According to r2SCAN+rVV10, the reaction Si2H6(g) → Si2H5* + H* (dissociative adsorption) at the two atoms of one dimer (bare Ge and bare Ge) on bare Ge(001)-(2×1) surface, biaxial strain −3.0% (surface supercell of 2.41 nm²) (remark: this method missed its lab check on barriers) has an activation barrier relative to the adsorbed state of 0.51 eV, a transition-state energy relative to the separated reactants of -0.01 eV, a reverse barrier of 1.75 eV and a maximum uphill energy along the reaction pathway, from any state to any later one of 0.51 eV.
According to r2SCAN+rVV10, pseudomorphic Ni on Pt(110) (remark: this method missed its lab check on wetting; the slab's magnetism may be an artefact) has an energy cost per film atom of growing monolayer 1 from strain-free bulk metal (negative when wetting is favoured) of -0.41 eV, a formation energy per atom of monolayer 2 relative to the unstrained bulk metal of 0.71 eV, a γ(1 ML/substrate) − γ(bare substrate), with μ_metal = E_bulk of -0.60 J/m^2 and a per-atom atomization energy of the first adsorbed monolayer, to free atoms and the bare substrate of 5.26 eV.
According to HSE06 on r2SCAN geometries, an O atom (bonded to 2 In and 2 Zn; 3.40 Å from the defect) at an O vacancy holding two H (charge +2; as one H on metal and a hydroxyl; the missing O was bonded to 2 In, 1 Ga and 1 Zn; nearest metals In at 2.1 Å, Zn at 2.2 Å, In at 2.2 Å, Ga at 2.4 Å and Ga at 3.7 Å) in amorphous indium gallium zinc oxide with an atomic ratio of In:Ga:Zn = 10:1:1 (remark: such values missed their lab check; a learned potential made the glass) has an electric quadrupole coupling constant C_Q of the O-17 nucleus of 3.45 MHz.
At the rev-vdW-DF2//r2SCAN+rVV10 level, phenol adsorbed on α-cristobalite SiO2(101) with 2.4 OSiMe3 and 2.4 OH per nm² (coverage 0.61 per nm², intact) (remark: not checked against measurements; distant slab atoms move, so it may depend on the cell's size; one of several forms of this termination) shows an Ead (negative values indicate attraction to the surface) of -0.85 eV.
According to LDA on r2SCAN+rVV10 geometries, an unsupported (111) nanosheet comprising 5 cationic layers of orthorhombic Pca21-HfO2 (polar c axis, NH2⁻ groups added to the positive face and H⁺ ions to the negative face, 1 of each per 45 Å² surface cell) (remark: not checked against measurements; sensitive to the arrangement of H) has a difference in vacuum energy level, positively poled face minus negatively poled face of 0.09 eV.
At the RPBE on rescaled r2SCAN geometries level, a free-standing [110] nanowire (d = 1.32 nm) of cobalt disilicide (Fm-3m) (41 atoms per unit cell, composition Co14Si27, T = 300 K, transport along the wire axis) (remark: not checked against measurements; functionals differ widely on its moments; its moments gain little, and may vanish with more k-points) shows a ballistic conductance at -0.2 eV relative to the Fermi level of 11.2 G₀, a ballistic conductance at -0.1 eV relative to the Fermi level of 10.5 G₀, a ballistic conductance at +0.1 eV relative to the Fermi level of 10.6 G₀ and a ballistic conductance at +0.2 eV relative to the Fermi level of 10.9 G₀.
According to DFT-LDA, Ruddlesden-Popper Sr3Ti2O7 with 2 Sr replaced by Ca per 2 formula units (lowest arrangement found, stress-free, space group Cc, the ideal Ruddlesden-Popper cell's axes a ≤ b) (remark: not checked against measurements; the cell is polar, so this may be a frozen ferroelectric's response; includes local shifts around the defects) has an ionic polarisation (point-charge model, formal valences) of 9.7 μC cm⁻².
At the r2SCAN meta-GGA level, P21/c ZrO2 with 6.25% of the cations replaced by Sr, charge-balanced by O vacancies at 3.12% site concentration (coherent with the (001) plane of the polar phase at -2% biaxial strain, in its own most stable orientation, one SQS supercell (Zr30Sr2O62)) (remark: not checked against measurements) shows a mean static relative permittivity at constant strain of 20.2, a clamped out-of-plane static dielectric constant with the long axis normal to the film and the 2-fold axis in-plane of 17.3, an average high-frequency dielectric constant ε∞ of 4.75, a lowest eigenvalue of the clamped static dielectric tensor of 17.3, an intermediate principal value of the clamped static dielectric tensor of 20.6 and a maximum principal static dielectric constant, strain-clamped of 22.7.
At the rev-vdW-DF2 level, an ordered monolayer of the phosphonic acid C18H39O3P (R-PO(OH)2 → RPO3H* + H*, R = octadecyl, H* on a surface anion) on bare wurtzite ZnO(10-10) (remark: this kind of calculation missed its lab check; at one density or more, a proton has passed between the heads, so the equation gives their average form; at one density or more, protons moved, so the layer isn't quite the equation's product) shows a surface density that minimises the energy per adsorbed molecule (2.39, 2.98 and 3.98 compared) of 2.39 molecules/nm².
At the PBE0-D3(BJ)/SMD//B3LYP-D4 level, the cleavage of the Si–O bond by H3PO4 in water for the Si(OSiH3)2F-OSiH3 cluster model of SiO2 (3 additional explicit H₂O, etchant at 1 mol L⁻¹, associative reaction path) (remark: this method missed its lab check; in ωB97M-V/SMD it lies below a neighboring minimum, so is no barrier from that side) shows a ΔG(separated reactants → TS2) at 25 °C (H transfer) of 52.7 kJ/mol and a free energy of the third transition state (Si-O bond breaking) with respect to the isolated reactants at 25 °C of 57.8 kJ/mol.
At the r2SCAN meta-GGA level, molybdenum disilicide (I4/mmm) (C11b phase, sheared on the (110) plane in the [1-11] direction with the other stresses relaxed, hydrostatic pressure fixed at 4 GPa, stress and strain measured from the hydrostatically loaded state) shows a lowest phonon frequency at 21% shear strain (small-supercell wavevectors, translational modes excluded, negative if imaginary) of 1.68 THz.
At the r2SCAN+rVV10 level, MeCHO adsorbed on TiN(111), with a full layer of O in the places of the next N (not dissociated, surface concentration 1.08E14 cm-2) (remark: not checked against measurements; an idealized termination; a bond of the surface opens) shows an Ead (negative values indicate attraction to the surface) of -0.64 eV.
At the HSE06-D3(BJ)//r2SCAN+rVV10 with a CCSD(T) cluster correction level, the etch step (*Ge)(*Si)SiF2 + HF(g) → (*Ge)SiF3 + *SiH (HF breaking the Si-Si back bond; once the site has reacted with 1 F2; Ge in place of one of the site's Si neighbours) on F/Si(100)-(2×1) with F-Si-Si-F dimers (in-plane cell area of 1.18 nm²) (remark: r2SCAN+rVV10 missed its lab check on barriers) shows an activation barrier relative to the adsorbed reactants of 1.74 eV, a transition-state energy relative to the separated reactants of 1.48 eV, a reverse barrier of 2.73 eV and a largest energy rise from any state to a later one on the reaction profile (overall barrier) of 1.74 eV.
According to HSE06 on r2SCAN geometries, a Zn atom (bonded to 4 O; 2.99 Å from the defect) at an O vacancy (charge 0; the missing O was bonded to 2 In and 2 Zn; nearest metals Zn at 1.5 Å, In at 1.9 Å, In at 2.4 Å, Zn at 2.6 Å and Zn at 3.0 Å) in amorphous InZnO_x (In/Zn = 1/3) (remark: such values missed their lab check; a learned potential made the glass; it may ionize in a larger cell; includes a lasting rearrangement of the glass) has a ⁶⁷Zn NQCC (C_Q) of -14.6 MHz.
At the r2SCAN+rVV10 level, Fe(CO)5(ads) on clean Cu(111) (not dissociated, surface concentration 1.14E14 cm-2) (remark: at best metastable, as a reacted form is lower in r2SCAN+rVV10) shows an adsorbate net charge from Bader analysis of -0.02 e and an adsorption-induced work function change of -0.61 eV.
According to PBEsol on r2SCAN geometries, substitutional Mo on the Ru site at the maximum of the generalized stacking fault energy (GSFE) curve for 1/3[-12-10] slip on the (10-10) plane in ruthenium (P63/mmc) (remark: not checked against measurements; the reference site may not be converged) has a ΔE_seg (site adjacent to the fault plane, nearest position, negative = segregation favored) of -0.252 eV.
According to LAK on r2SCAN geometries, an O atom (bonded to 1 In and 2 Ga; 2.84 Å from the defect) at an O vacancy holding one H (charge +1; as H on metal; the missing O was bonded to 3 In and 1 Zn; nearest metals In at 1.9 Å, In at 2.2 Å, In at 2.3 Å, Ga at 3.5 Å and Zn at 3.5 Å) in amorphous In-Ga-Zn oxide (In:Ga:Zn = 2:1:1) (remark: such values missed their lab check; a learned potential made the glass; includes a lasting rearrangement of the glass) has an electric quadrupole coupling constant C_Q of the O-17 nucleus of 4.50 MHz.
According to r2SCAN+rVV10, wurtzite GaN with Er on 41.7% of the cation sites (stress-free, one quasi-random Ga28Er20N48 cell, single domain) (remark: this method missed its lab check) has a piezoelectric charge constant d33 of 21.7 pm/V, a piezoelectric charge constant d31 of -9.2 pm/V, a piezoelectric charge constant d15 of -5.3 pm/V and a d33,f (clamped film, along c) of 10.11 pm/V.
According to scalar-relativistic PBE0, an isolated pair of neutral Mg and Rh atoms (lowest electronic state found, relative to the separate atoms) (remark: not checked against measurements) has a potential energy of interaction with the atoms 1.8 Å apart of 1.241 eV, a potential energy of interaction with the atoms 2 Å apart of -0.521 eV and a potential energy of interaction with the atoms 2.2 Å apart of -1.141 eV.
According to r2SCAN + Boltzmann transport with a constant mean free path, Li3Tl (Fm-3m) (crystal structure from r2SCAN) (remark: not checked against measurements) has a transverse Lorentz-force magnetoresistance Δρ/ρ (mean over three axes, B × MFP = 100 T nm) of 0.46 %, a transverse Lorentz-force magnetoresistance Δρ/ρ (mean over three axes, B × MFP = 1000 T nm) of 18 %, an orbital contribution to the longitudinal magnetoresistance at Bλ = 100 T nm, averaged over x, y and z of 0.31 % and an orbital contribution to the longitudinal magnetoresistance at Bλ = 1000 T nm, averaged over x, y and z of 9.9 %.
According to r2SCAN-D4//ωB97X-D3(BJ), the gas-phase ion-pair formation e⁻ + Zr(CH2SiMe3)Cl3 → ZrCl3⁻ + CH2SiMe3⁺ (rearranged) + e⁻ (remark: not checked against measurements; a ground state's spin is unsure) has a thermodynamic energy threshold E_thr at 0 K of 8.29 eV.
According to PBEsol on r2SCAN geometries, Ru on Nb's site in amorphous Ni60Nb40 (mean over sites) (remark: not checked against measurements; a learned potential made the glass; only 2 sites gave a value) has a substitutional formation energy referenced to bulk Ru and bulk Nb of 0.17 eV.
According to B2GP-PLYP-D3(BJ)//ωB97X-D3(BJ), the gas-phase dissociation AlCl(NEtMe) → Al(NEtMe) + Cl (remark: not checked against measurements) has a BDE at 0 K of 3.33 eV.
According to r2SCAN meta-GGA, the O2 interstitial in amorphous In-Zn oxide with a cation ratio of In:Zn = 1:2 (at a site beside a void where it rests at charge 0 as a triplet O2 molecule, with O bonded to In at 2.38 Å, and O bonded to In at 2.57 Å) (remark: a learned potential made the glass; not checked against measurements, and a related check on crystals missed; one site in one model) has an acceptor level (0/-1) below Ec of 0.63 eV.